At the transition-state theory on rev-vdW-DF2 with r2SCAN+rVV10's prefactor level, one Mo atom adsorbed on bare NiSi(010) (Pnma, b < a and b < c) (remark: the same calculation in r2SCAN+rVV10 missed its lab check on barriers; probably depends on the cell's size; the thin slab distorts; the surface is metastable, as it has a lower form) shows a Γ_hop per path in the second easiest direction at 25 °C of 3.2e-38 s⁻¹, a Γ_hop per path in the second easiest direction at 100 °C of 5e-28 s⁻¹, a Γ_hop per path in the second easiest direction at 250 °C of 2e-16 s⁻¹ and a Γ_hop per path in the second easiest direction at 400 °C of 5.6e-10 s⁻¹.

At the transition-state theory on PBEsol with r2SCAN+rVV10's prefactor level, a single Mo atom adsorbed on Cu(110) at a biaxial strain of −3% (remark: not checked against measurements; the adatom is metastable, as it's lower once it enters or rearranges the surface; the adatom is partly embedded, or the surface buckles under it) shows a Γ_hop per path in the second easiest direction at 25 °C of 1.5e-18 s⁻¹, a Γ_hop per path in the second easiest direction at 100 °C of 2.2e-12 s⁻¹, a Γ_hop per path in the second easiest direction at 250 °C of 2.4e-05 s⁻¹ and a Γ_hop per path in the second easiest direction at 400 °C of 0.19 s⁻¹.